Simulation summary

Crystal; Space group; Case; Theory; Harmonic mean of the directional hole effective masses [mₑ]
ordered W0.5Mo0.5Te2; P-6m2, No. 187; (0001)-plane biaxial strain: -1.5%; optB88-vdW; 0.604